Within r²SCAN, a Ga atom (neighbours O at 1.82, 1.84, 1.86 and 1.90 Å; nearest metal Ga at 3.02 Å; 2.58 Å from the defect) at interstitial H (charge +1; as a hydroxyl; nearest metals Ga at 2.4 Å, Zn at 2.5 Å, Ga at 2.5 Å, Ga at 2.6 Å and Zn at 3.3 Å) in amorphous Ga-Zn-O with Ga:Zn = 2:1 (remark: not checked against measurements; a learned potential made the glass; without the cell's charged background, about 0.2 eV higher per unit of positive charge; with the core hole its sign may differ) is found to have an initial-state contribution to the Ga 1s binding energy shift from the average over Ga atoms in the defect-free film of 0.70 eV and an initial-state Ga 1s core-level binding energy shift relative to the same atom in the defect-free structure of 0.61 eV.